We ran DFT (LDA) on Zn and Zr co-doped wurtzite AlN (25% and 25% of cation sites, respectively) (stress-free, single Al24Zn12Zr12N48 special quasirandom structure, collective polarization reversal through the hexagonal-BN-like intermediate) (remark: the same calculation in r2SCAN+rVV10 missed its lab check; real films switch at far lower fields) and found that its intrinsic coercive field for forward switching, from the steepest slope of the energy path is 12.5 MV/cm and its homogeneous-switching coercive field from the path's steepest slope, backward is 13.0 MV/cm.
We ran r²SCAN+rVV10 on Co-doped polar orthorhombic ZrO2 (Pca2₁) with Co on 3.12% of cation sites and charge-compensating vacancies on 1.56% of O sites (fully relaxed, one Zr31CoO63 SQS, uniform shift-across (SA) switching path through Pbcm, O passing through the cation planes) (remark: this method missed its lab check; real films switch at far lower fields) and found that its intrinsic coercive field for forward switching, from the steepest slope of the energy path is 13.4 MV/cm and its homogeneous-switching coercive field from the path's steepest slope, backward is 13.4 MV/cm.